First-principles data

According to r2SCAN, Sn-119 Moessbauer spectrometry of monoclinic TiPd₈Sn₂ (space group C2/m) has a Sn Mössbauer shift δ (w.r.t. CaSnO₃ or SnO₂) of 1.58 mm/s, a Sn quadrupole splitting of -0.88 mm/s, a tin electric field gradient (V_zz) of 9.59 ×10²¹ V/m² and a Sn quadrupolar asymmetry parameter η_Q of 0.81.